r2SCAN meta-GGA run on NiAs-type ScTe(20-21) (space group P6_3/mmc) finished: work function = 3.15 eV
r2SCAN meta-GGA run on Ta2B(103) (space group I4/mcm) finished: work function = 4.03 eV
r2SCAN meta-GGA run on SrTi(PO4)2 (space group C2/c) finished: calculated E_g = 3.21 eV [expt.: SrTi(PO4)2 (phase not stated): optical gap = 3.6 eV (UV absorption edge, UV-Vis absorption)]
r²SCAN+rVV10 run on CeSmSi (space group I4/mmm) finished: elongation of the Wulff shape = 1, flatness of the equilibrium crystal habit = 1.14, Wulff-shape surface energy Σγ_hkl A_hkl/ΣA_hkl = 1.18 J/m^2, formation energy of a 5 nm nanoparticle = -0.409 eV/atom, sphericity (Wulff construction) = 0.92, {001} Wulff area fraction = 27 %
the study of adsorption in HSE06+D4 (starting from r²SCAN's structures) run on AlB2-type TiB2(10-11) finished: O adsorption energy (HSE06+D4) = -2.18 eV
r2SCAN meta-GGA run on LaNb7O12 (space group P21/c), neutral Nb vacancy, Nb-rich finished: defect formation enthalpy ΔH_f = 3.33 eV
r2SCAN meta-GGA run on Dy4GeSe3 (space group I4/mmm) finished: G = 52 GPa, Young's modulus E = 129 GPa
r²SCAN+U (on a learned potential's structures, which DFT didn't relax again where its forces were small, with any size correction from that potential's own relaxations) run on Cu2NiSiO5 (space group C2/m) (remark: here with no correction for the supercell's size) finished: migration energy for vacancy-mediated O diffusion along the most favorable pathway = 1.49 eV